{"formula": "B₄PAsSb₂", "sg": "Amm2", "xc": "PBEsol+SOC", "theoretical band gap [eV]": 0.5}
{"formula": "Pt₃Pd₃Ag₃In₂Si", "sg": "Cmm2", "xc": "PET-OMat-S (machine-learned potential)", "bulk modulus [GPa]": 123}
{"formula": "WCrSi2C4", "sg": "P3m1", "case": "on the lattice of WMoSi2C4", "xc": "OFR2", "density of states within about 0.2 eV of the Fermi level [states/eV per atom]": 0.309, "spin polarisation near the Fermi level [%]": 38.65, "largest spin moment on one atom [μB]": 2.235}
{"formula": "ScSbO₄", "sg": "Cmmm", "xc": "r2SCAN meta-GGA", "lowest optical phonon at the zone centre (negative if imaginary) [cm⁻¹]": 124.8, "mean lattice thermal conductivity at 300 K [W/(m K)]": 34.49, "mean lattice thermal conductivity at 300 K with a single isotope of each element [W/(m K)]": 34.69}